Computed values

When a Ga atom (neighbours O at 1.83, 1.85 and 1.95 Å; H at 1.52 Å; nearest metal Ga at 2.72 Å; 1.52 Å from the defect) at an O vacancy holding two H (charge 0; as two H on metals; the missing O was bonded to 3 Ga; nearest metals Ga at 1.8 Å, Ga at 2.1 Å, Ga at 2.2 Å, Zn at 3.4 Å and Ga at 3.5 Å) in amorphous Ga-Zn oxide (Ga:Zn = 2:1) is calculated with DFT (r2SCAN) (remark: such values missed their lab check; a learned potential made the glass), the C_Q (e²qQ/h) of ⁷¹Ga is -34.5 MHz and the electric-field-gradient (EFG) asymmetry η is 0.84.